Calculated properties

1. Ga3In2Zn2 (No. 12): DFT-r2SCAN In quadrupolar coupling constant C_Q (absolute value) 129 MHz, highest zero-field quadrupole resonance frequency of the In nuclei 20.9 MHz
2. RhNi2Cs2S4 (No. 69): r2SCAN+rVV10 S quadrupolar coupling constant C_Q (absolute value) 6.20 MHz, highest zero-field quadrupole resonance frequency of the S nuclei 3.45 MHz
3. PdIrLa2As2O2 (No. 115): DFT-r2SCAN As quadrupolar coupling constant C_Q (absolute value) 19.2 MHz, highest zero-field quadrupole resonance frequency of the As nuclei 10.9 MHz
4. BaZn2Sn2 (I4/mmm): DFT-r2SCAN Zn quadrupolar coupling constant C_Q (absolute value) 6.26 MHz, highest zero-field quadrupole resonance frequency of the Zn nuclei 1.88 MHz, V_zz at the Sn nucleus 10.6 ×10²¹ V/m², η_Q(Sn) 0.00
5. CoZnAc2O6 (No. 148): r2SCAN+U Co quadrupolar coupling constant C_Q (absolute value) 144 MHz, highest zero-field quadrupole resonance frequency of the Co nuclei 30.9 MHz, V_zz at the Ac nucleus 4.09 ×10²¹ V/m², η_Q(Ac) 0.01, V_zz at the O nucleus 10.3 ×10²¹ V/m², η_Q(O) 0.14
6. MnCoSm2O6 (No. 14): r2SCAN+U Mn quadrupolar coupling constant C_Q (absolute value) 7.70 MHz, highest zero-field quadrupole resonance frequency of the Mn nuclei 2.20 MHz
7. CuCsBrCl (No. 63): r2SCAN+rVV10 Cu quadrupolar coupling constant C_Q (absolute value) 5.25 MHz, highest zero-field quadrupole resonance frequency of the Cu nuclei 2.62 MHz, V_zz at the Br nucleus 18.3 ×10²¹ V/m², η_Q(Br) 0.54, Br quadrupolar coupling constant C_Q (absolute value) 137 MHz, highest zero-field quadrupole resonance frequency of the Br nuclei 71.7 MHz
8. In3IrLa3Ge2 (No. 189): DFT-r2SCAN In quadrupolar coupling constant C_Q (absolute value) 306 MHz, highest zero-field quadrupole resonance frequency of the In nuclei 50.7 MHz, V_zz at the Ge nucleus -13.1 ×10²¹ V/m², η_Q(Ge) 0.00, Ge quadrupolar coupling constant C_Q (absolute value) 62.1 MHz, highest zero-field quadrupole resonance frequency of the Ge nuclei 10.3 MHz
9. Co2SrP2N (No. 139): DFT-r2SCAN Co quadrupolar coupling constant C_Q (absolute value) 44.6 MHz, highest zero-field quadrupole resonance frequency of the Co nuclei 9.56 MHz, V_zz at the P nucleus 7.50 ×10²¹ V/m², η_Q(P) 0.00, V_zz at the N nucleus 5.25 ×10²¹ V/m², η_Q(N) 0.00
10. SrMoNiP2 (I-4m2): DFT-r2SCAN Mo quadrupolar coupling constant C_Q (absolute value) 1.93 MHz, highest zero-field quadrupole resonance frequency of the Mo nuclei 0.580 MHz, V_zz at the Ni nucleus 1.72 ×10²¹ V/m², η_Q(Ni) 0.00, Ni quadrupolar coupling constant C_Q (absolute value) 6.74 MHz, highest zero-field quadrupole resonance frequency of the Ni nuclei 3.37 MHz
11. RbLi2B3H12 (No. 180): DFT-r2SCAN Li quadrupolar coupling constant C_Q (absolute value) 0.097 MHz, highest zero-field quadrupole resonance frequency of the Li nuclei 0.054 MHz
12. AlCrRu2 (No. 123): DFT-r2SCAN Cr quadrupolar coupling constant C_Q (absolute value) 8.57 MHz, highest zero-field quadrupole resonance frequency of the Cr nuclei 4.28 MHz, V_zz at the Al nucleus -0.57 ×10²¹ V/m², η_Q(Al) 0.00, Al quadrupolar coupling constant C_Q (absolute value) 2.00 MHz, highest zero-field quadrupole resonance frequency of the Al nuclei 0.601 MHz
13. Al3NiTi2 (No. 194): DFT-r2SCAN Ni quadrupolar coupling constant C_Q (absolute value) 4.30 MHz, highest zero-field quadrupole resonance frequency of the Ni nuclei 2.15 MHz, V_zz at the Al nucleus -0.94 ×10²¹ V/m², η_Q(Al) 0.44, Al quadrupolar coupling constant C_Q (absolute value) 3.35 MHz, highest zero-field quadrupole resonance frequency of the Al nuclei 0.970 MHz
14. HfTiSbP (P63mc): DFT-r2SCAN Ti quadrupolar coupling constant C_Q (absolute value) 6.89 MHz, highest zero-field quadrupole resonance frequency of the Ti nuclei 1.48 MHz, V_zz at the Sb nucleus -5.84 ×10²¹ V/m², η_Q(Sb) 0.00, Sb quadrupolar coupling constant C_Q (absolute value) 76.7 MHz, highest zero-field quadrupole resonance frequency of the Sb nuclei 23.0 MHz
15. MoCuTeO6 (No. 18): r2SCAN+U+rVV10 Mo quadrupolar coupling constant C_Q (absolute value) 5.27 MHz, highest zero-field quadrupole resonance frequency of the Mo nuclei 1.49 MHz, V_zz at the Te nucleus -50.5 ×10²¹ V/m², η_Q(Te) 0.74
16. Nb3N2 (No. 167): DFT-r2SCAN N quadrupolar coupling constant C_Q (absolute value) 0.070 MHz, highest zero-field quadrupole resonance frequency of the N nuclei 0.053 MHz
17. βII-MnLi2SiO4: r2SCAN+U Mn quadrupolar coupling constant C_Q (absolute value) 27.3 MHz, highest zero-field quadrupole resonance frequency of the Mn nuclei 7.83 MHz, V_zz at the Si nucleus 0.28 ×10²¹ V/m², η_Q(Si) 0.71
18. InCdCsCl6 (No. 149): r2SCAN+rVV10 Cl quadrupolar coupling constant C_Q (absolute value) 19.2 MHz, highest zero-field quadrupole resonance frequency of the Cl nuclei 10.8 MHz
19. MoZnMg2O6 (No. 146): DFT-r2SCAN Mo quadrupolar coupling constant C_Q (absolute value) 4.50 MHz, highest zero-field quadrupole resonance frequency of the Mo nuclei 1.35 MHz
20. BaSrCr2O8 (R-3): DFT-r2SCAN Sr quadrupolar coupling constant C_Q (absolute value) 1.44 MHz, highest zero-field quadrupole resonance frequency of the Sr nuclei 0.241 MHz, V_zz at the Cr nucleus 1.22 ×10²¹ V/m², η_Q(Cr) 0.00, Cr quadrupolar coupling constant C_Q (absolute value) 4.42 MHz, highest zero-field quadrupole resonance frequency of the Cr nuclei 2.21 MHz
21. CoTi2Te4 (C2/m): DFT-r2SCAN Ti quadrupolar coupling constant C_Q (absolute value) 10.8 MHz, highest zero-field quadrupole resonance frequency of the Ti nuclei 2.30 MHz
22. La4TiN5 (I4): DFT-r2SCAN Ti quadrupolar coupling constant C_Q (absolute value) 14.2 MHz, highest zero-field quadrupole resonance frequency of the Ti nuclei 3.03 MHz
23. Au4SrAs2 (No. 136): DFT-r2SCAN As quadrupolar coupling constant C_Q (absolute value) 150 MHz, highest zero-field quadrupole resonance frequency of the As nuclei 75.0 MHz
24. InScS2 (No. 166): DFT-r2SCAN In quadrupolar coupling constant C_Q (absolute value) 57.2 MHz, highest zero-field quadrupole resonance frequency of the In nuclei 9.53 MHz, V_zz at the S nucleus 1.49 ×10²¹ V/m², η_Q(S) 0.00, S quadrupolar coupling constant C_Q (absolute value) 2.50 MHz, highest zero-field quadrupole resonance frequency of the S nuclei 1.25 MHz
25. AcScPd2Ga2 (P-3m1): DFT-r2SCAN Ga quadrupolar coupling constant C_Q (absolute value) 42.6 MHz, highest zero-field quadrupole resonance frequency of the Ga nuclei 21.3 MHz
26. Rb2GeCl2F4 (No. 12): DFT-r2SCAN Ge quadrupolar coupling constant C_Q (absolute value) 33.0 MHz, highest zero-field quadrupole resonance frequency of the Ge nuclei 5.49 MHz, V_zz at the Cl nucleus 16.2 ×10²¹ V/m², η_Q(Cl) 0.04, Cl quadrupolar coupling constant C_Q (absolute value) 32.1 MHz, highest zero-field quadrupole resonance frequency of the Cl nuclei 16.1 MHz
27. Ga4CaBaO8 (No. 44): DFT-r2SCAN Ca quadrupolar coupling constant C_Q (absolute value) 3.13 MHz, highest zero-field quadrupole resonance frequency of the Ca nuclei 0.660 MHz, V_zz at the Ga nucleus 2.28 ×10²¹ V/m², η_Q(Ga) 0.98, Ga quadrupolar coupling constant C_Q (absolute value) 9.42 MHz, highest zero-field quadrupole resonance frequency of the Ga nuclei 5.41 MHz
28. Ni2Sr2GeN (No. 71): DFT-r2SCAN Ni quadrupolar coupling constant C_Q (absolute value) 8.94 MHz, highest zero-field quadrupole resonance frequency of the Ni nuclei 4.71 MHz, V_zz at the Ge nucleus -7.37 ×10²¹ V/m², η_Q(Ge) 0.62, Ge quadrupolar coupling constant C_Q (absolute value) 34.9 MHz, highest zero-field quadrupole resonance frequency of the Ge nuclei 5.63 MHz
29. Ni9MoSc2 (No. 123): DFT-r2SCAN Mo quadrupolar coupling constant C_Q (absolute value) 1.15 MHz, highest zero-field quadrupole resonance frequency of the Mo nuclei 0.345 MHz
30. In2CuLa8 (No. 12): DFT-r2SCAN In quadrupolar coupling constant C_Q (absolute value) 111 MHz, highest zero-field quadrupole resonance frequency of the In nuclei 17.5 MHz
31. PdNiScSi3 (No. 139): DFT-r2SCAN Ni quadrupolar coupling constant C_Q (absolute value) 12.8 MHz, highest zero-field quadrupole resonance frequency of the Ni nuclei 6.42 MHz, V_zz at the Pd nucleus -1.14 ×10²¹ V/m², η_Q(Pd) 0.00, Pd quadrupolar coupling constant C_Q (absolute value) 18.2 MHz, highest zero-field quadrupole resonance frequency of the Pd nuclei 5.45 MHz
32. LaCoGe2 (Cmcm): DFT-r2SCAN Co quadrupolar coupling constant C_Q (absolute value) 22.5 MHz, highest zero-field quadrupole resonance frequency of the Co nuclei 4.72 MHz